{"compound": "the aqueous cleavage of the Si-O bond of SiF3-OSi(OSiH3)3 (a cluster model of SiO2) by HF2⁻", "system": "3 further explicit waters, etchant at 1 mol/L, an alternative to the lowest path found, associative path", "method": "r2SCAN-D4/SMD//B3LYP-D4", "remark": "this method missed its lab check; rough, as a constrained structure stands in for a saddle", "Gibbs free energy barrier at 25 °C (largest rise from the reactants or any preceding minimum) [kJ mol⁻¹]": 31.4}